First-principles data

* ScZn2Ge (P4/mmm), neutral Ge vacancy, 32-atom cell: DFT-HSE06 average DOS within approximately ±0.4 eV of the Fermi level 0.311 states/eV per atom
* Zr$_4$MoIr$_3$ (I4/mmm): DFT (LDA) average DOS within approximately ±0.4 eV of the Fermi level 0.528 states/eV per atom
* MgAg2Sn (P4/mmm): TM average DOS within approximately ±0.4 eV of the Fermi level 0.297 states/eV per atom
* Zr6PdSn2 (P31m), Bi substituting for Sn, 1 in 6: DFT-PBEsol average DOS within approximately ±0.4 eV of the Fermi level 0.963 states/eV per atom
* Ti$_4$IrAu (P4/mmm), substitutional Pt impurity at the Ir site (Pt$_{\mathrm{Ir}}$), 1 of 4 replaced: DFT-r2SCAN average DOS within approximately ±0.4 eV of the Fermi level 0.567 states/eV per atom
* Mg$_2$Pd$_8$Zn (P4/mmm): rev-vdW-DF2 average DOS within approximately ±0.4 eV of the Fermi level 0.739 states/eV per atom
* Zr$_3$Ti$_3$Ge$_2$Si (P31m): DFT-HSE06 average DOS within approximately ±0.4 eV of the Fermi level 0.464 states/eV per atom
* Ta$_2$Pd$_9$Zn (P4/mmm): DFT-r2SCAN average DOS within approximately ±0.4 eV of the Fermi level 0.418 states/eV per atom
* W3MoGeSi7 (Imm2), neutral W-on-Si antisite (site 1 of 5), 36-atom cell: DFT-PBEsol average DOS within approximately ±0.4 eV of the Fermi level 0.296 states/eV per atom
* MgPtAl (Pnma), neutral Al self-interstitial (Al$_{\mathrm{i}}$), cell size N$_{atoms}$ = 24: r²SCAN+rVV10 average DOS within approximately ±0.4 eV of the Fermi level 0.304 states/eV per atom
* Ir3B2 (Fdd2), neutral Ir vacancy (site 1 of 2), 30-atom cell: DFT-PBEsol average DOS within approximately ±0.4 eV of the Fermi level 0.539 states/eV per atom
* TaW$_2$CrN$_4$ (P1): DFT-PBEsol average DOS within approximately ±0.4 eV of the Fermi level 0.412 states/eV per atom, maximum local spin moment 1.823 μB
* BaIn$_2$Sb (P4mm): r²SCAN+SOC average DOS within approximately ±0.4 eV of the Fermi level 0.260 states/eV per atom
* Sn$_3$GeSi$_{10}$ (Cm), neutral Si vacancy (V$_{\mathrm{Si}}$) (site 6 of 10), cell size N$_{atoms}$ = 42: DFT (LDA) average DOS within approximately ±0.4 eV of the Fermi level 0.197 states/eV per atom
* La$_2$MnIr$_3$Si$_4$ (C222): DFT-PBEsol average DOS within approximately ±0.4 eV of the Fermi level 0.692 states/eV per atom, DOS spin polarization near E$_F$ -14.36 %, maximum local spin moment 2.254 μB
* Ta5NbMo6 (Immm), neutral B interstitial, 24-atom cell: DFT-r2SCAN average DOS within approximately ±0.4 eV of the Fermi level 0.623 states/eV per atom
* MnPd$_6$Ni (P4/mmm), substitutional Cu impurity at the Ni site (Cu$_{\mathrm{Ni}}$), 1 of 4 replaced: DFT-r2SCAN average DOS within approximately ±0.4 eV of the Fermi level 0.870 states/eV per atom, DOS spin polarization near E$_F$ -34.29 %, maximum local spin moment 4.251 μB
* NbPd$_2$Al (P4/mmm), substitutional Si impurity at the Al site (Si$_{\mathrm{Al}}$), 1 of 8 replaced: DFT-PBEsol (remark: doubtful: the average over energy may be far from the value at the Fermi level itself, and can even change the other way) average DOS within approximately ±0.4 eV of the Fermi level 0.612 states/eV per atom
* PtPdCuSn (I-4m2), Ga substituting for Pt, 1 in 8: DFT-PBEsol average DOS within approximately ±0.4 eV of the Fermi level 0.384 states/eV per atom
* Ti2GaN (P63/mmc), Cr substituting for Ga, 1 in 8: r²SCAN+rVV10 average DOS within approximately ±0.4 eV of the Fermi level 0.422 states/eV per atom, DOS spin polarization near E$_F$ -3.36 %, net spin magnetisation per cell 3.144 μB, maximum local spin moment 3.541 μB
* CuInSbS4 (Imma): DFT-PBEsol average DOS within approximately ±0.4 eV of the Fermi level 0.293 states/eV per atom
* V3PdCu (I4mm): r²SCAN+SOC average DOS within approximately ±0.4 eV of the Fermi level 0.873 states/eV per atom
* Mo$_2$V$_2$S$_7$Se (P1), substitutional Sb impurity at the S site (Sb$_{\mathrm{S}}$) (site 1 of 7), 1 of 14 replaced: r²SCAN+D3(BJ) average DOS within approximately ±0.4 eV of the Fermi level 0.501 states/eV per atom
* TaNbC2 (P-1), neutral Nb vacancy (site 1 of 2), 32-atom cell: DFT-PBEsol average DOS within approximately ±0.4 eV of the Fermi level 0.314 states/eV per atom
* La3Ga (P63/mmc), Si substituting for Ga, 1 in 6: r²SCAN+SOC average DOS within approximately ±0.4 eV of the Fermi level 0.969 states/eV per atom
* iron digermanide (I4/mcm), substitutional Ru impurity at the Ge site (Ru$_{\mathrm{Ge}}$), 1 of 16 replaced: DFT-HSE06 average DOS within approximately ±0.4 eV of the Fermi level 0.292 states/eV per atom, DOS spin polarization near E$_F$ 5.48 %, net spin magnetisation per cell 18.52 μB, maximum local spin moment 2.720 μB
* Ru4IrCo9 (P3m1), Mn substituting for Co (site 2 of 9), 2.78% Mn: DFT-r2SCAN average DOS within approximately ±0.4 eV of the Fermi level 0.971 states/eV per atom, DOS spin polarization near E$_F$ -32.02 %, net spin magnetisation per cell 63.09 μB, maximum local spin moment 3.359 μB
* Ni$_6$In$_2$N (P4/mmm), neutral H interstitial defect (H$_{\mathrm{i}}$), cell size N$_{atoms}$ = 36: DFT-HSE06 average DOS within approximately ±0.4 eV of the Fermi level 0.377 states/eV per atom
* Sc2As (P-62m), neutral C interstitial, 27-atom cell: DFT-r2SCAN average DOS within approximately ±0.4 eV of the Fermi level 0.883 states/eV per atom
* WTiIr2O8 (Cmm2), neutral Ir vacancy (site 2 of 2), 24-atom cell: DFT-r2SCAN average DOS within approximately ±0.4 eV of the Fermi level 0.382 states/eV per atom
* HfTi$_4$MoN$_6$ (C2/m), neutral antisite Hf on the Ti sublattice (Hf$_{\mathrm{Ti}}$) (site 2 of 2), cell size N$_{atoms}$ = 36: DFT-r2SCAN average DOS within approximately ±0.4 eV of the Fermi level 0.369 states/eV per atom
* TaPd$_2$ (Immm), substitutional Co impurity at the Pd site (Co$_{\mathrm{Pd}}$), 1 of 18 replaced: DFT-PBEsol average DOS within approximately ±0.4 eV of the Fermi level 0.620 states/eV per atom